First-principles data

rutile TiO2, Ag substitutional on Ti (AgTi), charge 0, spin 1/2, about D2h symmetry | r2SCAN on HSE06 geometries (remark: this charge is never the stable one) | spin population summed over all Ag atoms: 0.38 electrons | spin population summed over all O atoms: 0.52 electrons | spin population summed over all Ti atoms: 0.10 electrons
m-HfO2, interstitial Ag atom (Ag_i), charge +2, spin 1/2, about Ci symmetry | DD-PBE0 on HSE06 geometries | spin population summed over all Ag atoms: 0.40 electrons | spin population summed over all Hf atoms: -0.03 electrons | spin population summed over all O atoms: 0.62 electrons